DFT results

Calculations on a surface Hf atom (bonded to 7 O; 1.8 Å below the adsorbate-free surface's top heavy atom) beside reacted HBr (split into Br (on Hf) and H (on O)) on hydroxylated monoclinic HfO2(-111) surface (2.3 terminal OH/nm², 2.3 bridging OH/nm²) (adsorption density 0.76 nm⁻²) with r²SCAN ΔSCF on r²SCAN+rVV10 geometries (remark: its lab check passed, but had no case like this; its calibration, in a metal, may not carry over; other products may be lower; less sure for a transition metal in a compound) yield a core-level Hf 4f7/2 binding energy (from the vacuum level of the adsorbate-free surface, calibrated to one measured line) of 21.48 eV.